First-principles data

Task: estimate the PBEsol result for CsClF6 in R-3.
Answer: formation energy -1.31 eV per atom

Q: What does r2SCAN give for AlAs2Ga5P4 in P3m1 (+2% axial strain in the [11-20] direction)?
A: The lowest optical phonon at the zone centre (negative if imaginary) is 44.57 cm⁻¹.